{"compound": "chalcopyrite LiInTe2", "space_group": "I-42d", "system": "+4.5% biaxial strain in the (001) plane", "method": "DFT (PBE)", "remark": "without LO-TO splitting", "ω_max(Γ) [1/cm]": 266}
{"compound": "AgCuN", "space_group": "P6_3/mmc, No. 194", "method": "PET-OMat-S (machine-learned potential)", "formation energy per atom [eV/atom]": 0.74}